A neutral He interstitial in CaPdAs2 (P21/m) (32-atom cell) was studied in rMGGAC, where its near-Fermi-level density of states (DOS, window half-width ≈ 0.4 eV) equals 0.332 states/eV per atom.
Within r2SCAN+SOC, rhenium at the aluminum position in AlB2 (P-3m1) (1-in-18 replacement) is found to have a near-Fermi-level density of states (DOS, window half-width ≈ 0.4 eV) of 0.128 states/eV per atom.